crystal & space group & case & theory & remark & result \\
\hline
Y$_3$ScO$_6$ & R$\bar{3}$, #148 & - & r2SCAN meta-GGA & - & energy of the self-trapped hole level above the valence band maximum 1.47 eV; hole self-trapping energy 0.48 eV \\
neodymium iridate (Nd$_2$Ir$_2$O$_7$) & Fd$\bar{3}$m, #227 & neutral vacant O site, in the oxygen-rich limit & r2SCAN meta-GGA & - & energy of formation 4.18 eV \\
MgSi & P21/m & dilute Co solute & r2SCAN meta-GGA & - & solution energy of Co 0.18 eV; ΔH$_{sol}$(Co) at saturation 1.39 eV; relaxation volume of the Co solute -3.2 Å3 \\
orthorhombic YFeO3 & Pnma & (100) surface & r2SCAN+U & - & γ$_{surf}$ 1.36 J/m² \\
Ca$_3$Au$_3$In(130) & Cmcm, #63 & - & r2SCAN meta-GGA & - & γ$_{surf}$ 0.70 J/m² \\
Cu$_7$Ge$_3$(11$\bar{2}$) & C2/m, #12 & - & r2SCAN meta-GGA & - & γ$_{surf}$ 0.84 J/m² \\
KMgAs(001) & P4/nmm, #129 & - & r2SCAN+rVV10 & - & valence band maximum below the vacuum level 2.14 eV \\
Hf$_6$NiSb$_2$(11$\bar{2}$0) & P$\bar{6}$2m, #189 & treated as non-magnetic & GGA-PBEsol & - & γ$_{surf}$ 1.83 J/m² \\
TbMoB4 & Pbam & - & HSE06 hybrid DFT & without spin-orbit coupling & p-type Fermi surface complexity factor calculated with the HSE06 hybrid functional 3.4; smallest principal hole effective mass (HSE06) 0.26 m0; largest principal hole effective mass (HSE06) 1.78 m0; smallest HSE06 direct gap between the top two valence bands near the band edge 0.00 eV; assured valence-band Fermi surface complexity factor N$_v$*K* from HSE06 3.4; assured valence-band density of states effective mass at the HSE06 level 1.10 m0 \\
Sn$_3$As$_4$ & P$\bar{4}$3m, #215 & - & r2SCAN+rVV10 & - & calculated band gap 0.83 eV \\
Hf4C3N & I4/mmm & - & r2SCAN meta-GGA & - & compression modulus 256 GPa \\
Na$_2$AuSb & Cmcm, #63 & - & r2SCAN+rVV10 & - & ionisation energy of a hydrogen-like donor 13.6 meV; a$_B$* of a hydrogen-like donor 26.6 Å; static relative permittivity ε$_r$ screening a point charge 19.6 \\
CaBiO$_3$ & P2$_1$/c, #14 & - & a search for surface states (r2SCAN) & may differ on a face or cut of like energy; the crystal distorts in a learned potential & calculated band gap narrowing due to unoccupied surface states 0.00 eV; calculated in-gap extent of occupied surface states above the bulk VBM 0.00 eV; calculated total extent of surface states into the band gap 0.00 eV \\
half-Heusler LiMgP & - & - & HSE06 hybrid DFT & - & cell volume per atom 17.8 A^3/atom \\
Hf$_2$TiSi$_2$(221) & P4/mbm, #127 & - & GGA-PBEsol & - & work function Φ 4.10 eV \\
Th2Ge & I4/mcm & (103) surface & r2SCAN meta-GGA & - & γ$_{surf}$ 1.41 J/m² \\